DFT results

Within r²SCAN, Ba2HfS4 (I4/mmm, tetragonal) is found to have a density ρ of 4.99 g/cc and a cohesion energy of 5.42 eV atom⁻¹.

Within r²SCAN, Zn2(AsO3)(OH) (P1) is found to have a density ρ of 3.78 g/cc, a formation energy with respect to competing phases of 56 meV per atom and a cohesion energy of 3.83 eV atom⁻¹.

Within r2SCAN+rVV10, Sr2AgPI2 (P6_3/mmc, hexagonal) is found to have a density ρ of 4.77 g/cc and a cohesion energy of 3.64 eV atom⁻¹.

SnC2O4 (C2/c) was studied in r2SCAN+rVV10, where its density ρ equals 3.68 g/cc, its formation energy with respect to competing phases equals 170 meV per atom and its cohesion energy equals 5.59 eV atom⁻¹.